DFT results

formula	space group	theory	result
ordered AlAs0.5P0.5	No. 122	r²SCAN	highest polar longitudinal frequency 468 cm-1
Ca2BiMnO6	Cmc21	r2SCAN+U	formation energy -2.29 eV/atom